* bixbyite In2O3 (Ia-3), interstitial F: DD-RSH-CAM (remark: the guest may have taken a host atom's site) distance between F and its nearest neighbor In in the +1 charge state 2.23 Å